RPBE gives W3 cluster on Al(111) (most stable configuration found, no reaction with the surface) (remark: the same calculation in r2SCAN+rVV10 missed its lab check; includes a reaction with the surface) an energy to detach one atom as an isolated adatom of 2.39 eV. r²SCAN+rVV10 predicts that the clean InP(110) surface with an adsorbed Ag_5 cluster (most stable configuration found, no reaction with the surface) (remark: this method missed its lab check; an atom lies within the surface; may include a change of the surface itself; rests on an intact structure that is metastable against reacting with the surface; the flat form isn't level) has an energy to detach one atom as an isolated adatom of 0.27 eV. PBEsol gives a 3-atom Ru cluster on monolayer MoS2 (lowest form found, unreacted with the surface) (remark: the same calculation in r2SCAN+rVV10 missed its lab check; rests on an intact structure that is metastable against reacting with the surface) an energy to detach one atom as an isolated adatom of 2.12 eV. RPBE predicts that the clean ZrN(100) surface with an adsorbed Au_3 cluster (most stable configuration found, no reaction with the surface) (remark: the same calculation in r2SCAN+rVV10 missed its lab check; the program warned about an electronic state) has an energy to detach one atom as an isolated adatom of -0.14 eV. r²SCAN+rVV10 gives a supported Ru_3 cluster on bare α-MoO3(010) (most stable configuration found, no reaction with the surface) (remark: this method missed its lab check; may include a change of the surface itself; an atom lies within the surface) an energy to detach one atom as an isolated adatom of 0.90 eV. r²SCAN+rVV10 predicts that a 6-atom In cluster on Si(111), with one H on each top Si atom (lowest form found, unreacted with the surface) (remark: this method missed its lab check; a larger cell may hold a lower, longer shape; rests on an intact structure that is metastable against reacting with the surface) has an energy to detach one atom as an isolated adatom of 1.70 eV, an energy to split into adsorbed clusters of 4 and 2 atoms of 2.31 eV and an energy to split into adsorbed clusters of 3 and 3 atoms of 2.93 eV. RPBE predicts that the clean TaC(100) surface with an adsorbed Ir_6 cluster (most stable configuration found, no reaction with the surface) (remark: the same calculation in r2SCAN+rVV10 missed its lab check; a larger cell may hold a lower, longer shape) has an energy to detach one atom as an isolated adatom of 0.71 eV. r²SCAN+rVV10 predicts that Ru_4 on clean β-Si3N4(0001) (most stable configuration found, no reaction with the surface) (remark: this method missed its lab check; an atom lies within the surface; the surface is metastable, as it has a lower form) has an energy to detach one atom as an isolated adatom of -0.45 eV. PBEsol gives Sn_5 on hydroxylated α-Al2O3(0001) (15.3 bridging OH nm⁻²) (most stable configuration found, no reaction with the surface) (remark: the same calculation in r2SCAN+rVV10 missed its lab check; may include a change of the surface itself) an energy to detach one atom as an isolated adatom of 1.92 eV. RPBE gives the clean Ti-terminated TiN(111) surface with an adsorbed Fe_4 cluster (most stable configuration found, no reaction with the surface) (remark: the same calculation in r2SCAN+rVV10 missed its lab check; the program warned about an electronic state; the slab's magnetism may be an artefact; its magnetic state differs between methods) an energy to detach one atom as an isolated adatom of 0.36 eV. PBEsol gives Cu4 adsorbed on single-layer 1T-PtSe2 (most stable configuration found, no reaction with the surface) (remark: the same calculation in r2SCAN+rVV10 missed its lab check; rests on an intact structure that is metastable against reacting with the surface) an energy to detach one atom as an isolated adatom of 0.82 eV. r²SCAN+rVV10 gives an adsorbed silver cluster of 6 atoms on clean distorted cubic TaN(100) (most stable configuration found, no reaction with the surface) (remark: this method missed its lab check; a larger cell may hold a lower, longer shape; the slab's magnetism may be an artefact; a soft, vacancy-free slab, unlike the real crystal) an energy to detach one atom as an isolated adatom of 0.88 eV. r²SCAN+rVV10 predicts that monolayer WSe2 with an adsorbed Nb_6 cluster (most stable configuration found, no reaction with the surface) (remark: this method missed its lab check; the program warned about an electronic state) has an energy to detach one atom as an isolated adatom of 3.53 eV. rev-vdW-DF2 predicts that the Mo_4 cluster on α-cristobalite SiO2(101) (2.4 OSiMe3/nm², 2.4 OH/nm²) (most stable configuration found, no reaction with the surface) (remark: the same calculation in r2SCAN+rVV10 missed its lab check; an atom lies within the surface; may include a change of the surface itself; rests on an intact structure that is metastable against reacting with the surface; the program warned about an electronic state; a cluster reacted with the surface in this method; the flat form may be barely stable, or a saddle; the flat form isn't level) has an energy to detach one atom as an isolated adatom of 4.41 eV. PBEsol predicts that Ni_4 on clean β-Mo2N(001) (most stable configuration found, no reaction with the surface) (remark: the same calculation in r2SCAN+rVV10 missed its lab check; rests on an intact structure that is metastable against reacting with the surface) has an energy to detach one atom as an isolated adatom of 0.24 eV. r²SCAN+rVV10 gives Mo6 adsorbed on single-layer 1T-SnS2 (most stable configuration found, no reaction with the surface) (remark: this method missed its lab check; a much lower form may have been missed; a larger cell may hold a lower, longer shape; rests on an intact structure that is metastable against reacting with the surface) an energy to detach one atom as an isolated adatom of 1.01 eV.